DFT results

Compound & Case & Functional & Remark & ¹³⁷Ba quadrupole coupling constant C$_Q$ [MHz] & Site spin magnetisation (Voronoi-cell integration) [electrons] \\
\hline
monoclinic hafnium oxide & C$_\text{O}$-Ba$_\text{Hf}$ pair, charge +1, spin 1/2, on the O site with 3 Hf at a mean 2.08 Å, about C1 symmetry, nucleus: Ba with 8 O at 2.37 to 3.33 Å, part of the defect, 3.08 Å from the atom with the most spin & r2SCAN on HSE06 geometries & this charge is never the stable one & 180 & 0.009 \\